Calculated properties

| compound | space group | system | method | remark | classical electron-capture energy barrier from the crossing of the configuration-coordinate curves, initial charge 0 [eV] | Marcus activation energy for electron capture by the defect in charge state 0 [eV] |
|---|---|---|---|---|---|---|
| monoclinic HfO2 | P21/c | As on Hf's site, net spin 1 μB at charge 0 and 0 μB at charge -1 | r²SCAN | one charge is never the lowest (negative U); such barriers missed their lab check, and real ones can be far lower | 1.06 | 1.49 |